DFT results

Within r2SCAN, rhombohedral Ba₃Si₆O₁₂N₂ (R-3, no. 148) is found to have a bulk modulus of 77 GPa.
Within r2SCAN, monoclinic Co₂SiP₅ (C2/m, no. 12) is found to have a bulk modulus of 150 GPa.
monoclinic LaMoO₄Cl (P2₁/c, no. 14) was studied in r2SCAN, where its bulk modulus equals 71 GPa.
Within r2SCAN, Lu4CoIr3 (Im-3m) is found to have a bulk modulus of 143 GPa.
Within r2SCAN+rVV10, C8P4N12S8 (P-1) is found to have a bulk modulus of 10 GPa.
monoclinic LiSr₃Ca₂YMg₁₁N₁₂ (Cm, no. 8) was studied in r2SCAN, where its bulk modulus equals 109 GPa.
double perovskite Ba₂SmSbO₆ was studied in r2SCAN, where its bulk modulus equals 141 GPa.
Within r2SCAN, hexagonal WSi2 (P6222) is found to have a bulk modulus of 238 GPa. When WSi2 (I4/mmm) is measured, the bulk modulus is 222 GPa.
orthorhombic K₂SiO₃ (Cmcm, no. 63) was studied in r2SCAN, where its bulk modulus equals 52 GPa.
Within r2SCAN, orthorhombic Cu₃PSe₂S₂ (Pmn2₁, no. 31) is found to have a bulk modulus of 79 GPa.
Within r2SCAN+rVV10, SnBiSbTe (R3m) is found to have a bulk modulus of 36 GPa.
PrNdF6 (P321) was studied in r2SCAN, where its bulk modulus equals 122 GPa.
monoclinic KAgZrSeS₂ (P2₁/m, no. 11) was studied in r2SCAN, where its bulk modulus equals 35 GPa.
rhombohedral CaAl₂Te₄ (R-3m, no. 166) was studied in r2SCAN+rVV10, where its bulk modulus equals 27 GPa.
Within r2SCAN+rVV10, monoclinic Li₃TlGa₂O₆ (Pc, no. 7) is found to have a bulk modulus of 87 GPa.
Within r2SCAN+rVV10, tetragonal Rb₂TeO₂F₄ (I4/mmm, no. 139) is found to have a bulk modulus of 22 GPa.
tetragonal AgMg₂GaSe₄ (I-42m, no. 121) was studied in r2SCAN+rVV10, where its bulk modulus equals 55 GPa.
orthorhombic Au₂SiS₃ (C222, no. 21) was studied in r2SCAN+rVV10, where its bulk modulus equals 21 GPa.
hexagonal ZrTa₂ (P6₃/mmc, no. 194) was studied in r2SCAN, where its bulk modulus equals 158 GPa.
Within r2SCAN+U, tetragonal LiCuO₂ (P-4m2, no. 115) is found to have a bulk modulus of 74 GPa.
KPb5ScO12 (C2/m) was studied in r2SCAN+rVV10, where its bulk modulus equals 69 GPa.
Within r2SCAN, triclinic Cu₂₉Se₁₆ (P1, no. 1) is found to have a bulk modulus of 28 GPa.
Within r2SCAN, tetragonal LiAlO₂ (I-42d, no. 122) is found to have a bulk modulus of 103 GPa.
Within r2SCAN+rVV10, trigonal MgGe₂Te₂ (P-3m1, no. 164) is found to have a bulk modulus of 49 GPa.